{"formula": "near-interfacial N-vacancy defect in a stack of hexagonal BN on single-layer WSe2", "case": "5.1 Å into the h-BN from interface 1, at a site bonded to 3 B, Fermi level at the VBM of monolayer WSe2, against N2 molecules", "xc": "HSE06+D3(BJ)", "remark": "one site in one model; includes a wider rearrangement of the stack; not checked against measurements", "defect formation energy E_f for q = +1 [eV]": 6.57}
{"formula": "Ti2CN", "sg": "I4_1/amd, tetragonal", "case": "chlorine trapped by the carbon vacancy, Cl next to 6 Ti, 5 N and 7 C, one N atom on a site of C after leaving its own, vacancy formation included, Cl drawn from HCl with release of H2, removed C relative to elemental C", "xc": "r2SCAN+rVV10 on rescaled r2SCAN geometries", "remark": "not checked against measurements", "heat of solution without zero-point correction [eV]": 2.60, "dissolution energy with r2SCAN zero-point correction [eV]": 2.62}
{"formula": "amorphous HfO2 with 6.7 OH per nm²", "case": "Cl atom (bonded to Si, and to Hf of the surface; one of 2 alike) of intact adsorbed SiMe2Cl2, coverage 0.84 per nm²", "xc": "HSE06 ΔSCF on r2SCAN+rVV10 geometries", "remark": "not checked against measurements; one small patch, and a learned potential made the glass; at best metastable, as a reacted form is lower; a bond of the surface opens", "core-level Cl 2p3/2 binding-energy shift (relative to Cl bonded to Si in gaseous SiMe2Cl2) [eV]": -2.89}
{"formula": "amorphous 5:1:3 indium-gallium-zinc oxide", "case": "In atom (bonded to 5 O; 3.93 Å from the defect) at an O vacancy (charge +2; the missing O was bonded to 2 In and 2 Zn; nearest metals Zn at 1.8 Å, Zn at 2.0 Å, In at 2.4 Å, In at 2.4 Å and Ga at 3.1 Å)", "xc": "r²SCAN", "remark": "not checked against measurements; a learned potential made the glass; includes a lasting rearrangement of the glass; without the cell's charged background, about 0.2 eV higher per unit of positive charge; with the core hole its sign may differ", "In 1s binding energy shift without final-state effects, relative to the In average in the defect-free film [eV]": -0.14, "initial-state In 1s core-level shift (CLS) from the same atom's binding energy in the pristine structure [eV]": 0.06}
{"formula": "amorphous 1:1:2 indium-gallium-zinc oxide", "case": "O atom (bonded to 1 In, 1 Ga and 1 Zn; 3.54 Å from the defect) at interstitial H (charge -1; as a hydroxyl; nearest metals Zn at 2.2 Å, In at 2.4 Å, Zn at 2.4 Å, Zn at 2.7 Å and Zn at 3.0 Å)", "xc": "LAK on r2SCAN geometries", "remark": "such values missed their lab check; a learned potential made the glass; it may ionize in a larger cell; metals trap two of the electrons, and in HSE06 such forms are almost never as stable as charge +1", "¹⁷O quadrupolar coupling constant C_Q [MHz]": 4.08}
{"formula": "wurtzite gallium(III) nitride", "sg": "P6_3mc, hexagonal", "case": "Li interstitial defect adjacent to a Li dopant on a Ga site, charge +1, spin 1, about Cs symmetry, nucleus: Ga with 4 N at 1.91 to 1.98 Å and 1 Li at 2.63 Å, 1.98 Å from the atom with the most spin, mean of 2 alike", "xc": "PBEsol on HSE06 geometries", "⁶⁹Ga quadrupolar coupling constant C_Q [MHz]": 14.6, "atomic spin population (Voronoi partitioning) [electrons]": 0.000}
{"formula": "amorphous Ga2O3 (a-Ga2O3)", "case": "Ga atom (bonded to 4 O; 3.34 Å from the defect) at interstitial H (charge -1; as H on metal; nearest metals Ga at 1.7 Å, Ga at 1.9 Å, Ga at 2.8 Å, Ga at 3.2 Å and Ga at 3.3 Å)", "xc": "r²SCAN", "remark": "such values missed their lab check; a learned potential made the glass; usually not the lowest form at this charge", "nuclear quadrupole coupling constant C_Q of ⁷¹Ga [MHz]": -20.3, "η_Q": 0.46}
{"formula": "platinum dialuminide (PtAl2)", "sg": "Fm-3m, cubic", "case": "fluorite lattice, [100] tensile loading under constant 4 GPa hydrostatic confinement, all other strains free to relax, stress and strain as increments from the hydrostatic preload", "xc": "r²SCAN", "lateral strain normal to both the tensile axis and [010] at 1% elongation [%]": -0.4, "lateral strain normal to both the tensile axis and [010] at 2.5% elongation [%]": -1.0, "lateral strain normal to both the tensile axis and [010] at 5% elongation [%]": -1.9, "lateral strain normal to both the tensile axis and [010] at 7.5% elongation [%]": -2.9}
{"formula": "OOH adsorbed on Ru(0001) already carrying 5.9 CH3 adsorbates per square nanometre", "case": "slab cell with a surface area of 1.02 nm²", "xc": "rev-vdW-DF2", "remark": "an adsorbed state may be short-lived", "net adsorbate charge (Bader partitioning of the electron density) [e]": -0.58, "work function change upon adsorption, ΔΦ [eV]": 0.09, "maximum harmonic vibrational wavenumber of the adsorbate [cm⁻¹]": 3610}
{"formula": "ZrS2", "sg": "P-3m1", "case": "1T polytype, in shear on (0001) along [1-100], other stresses relaxed", "xc": "r2SCAN+rVV10", "remark": "this method missed its lab check; the indices depend on the axes' setting, which may be turned 180° about c from the usual one", "ideal shear strength (ISS) taken as the first peak in true stress [GPa]": 0.44, "ratio of ideal shear strength to shear modulus": 0.044}
{"formula": "gaseous FeF2(CO)3", "case": "name: tricarbonyldifluoroiron", "xc": "binary-encounter-Bethe (BEB) theory on G0W0 levels//ωB97X-D3(BJ)", "remark": "not checked against measurements", "Maxwellian electron-impact ionization rate coefficient at T_e = 2 eV [m³/s]": 1.5e-16, "Maxwellian electron-impact ionization rate coefficient at T_e = 3 eV [m³/s]": 1.4e-15, "Maxwellian electron-impact ionization rate coefficient at T_e = 5 eV [m³/s]": 1.1e-14, "Maxwellian electron-impact ionization rate coefficient at T_e = 10 eV [m³/s]": 7.3e-14}
{"formula": "Ru2Al3", "sg": "I4/mmm", "case": "free-standing 1.31 nm thick (110) film, 6 atomic layers", "xc": "PBEsol + non-self-consistent spin-orbit coupling on rescaled r2SCAN geometries", "electronic density of states at the Fermi energy, N(E_F) [states/(eV atom)]": 0.574}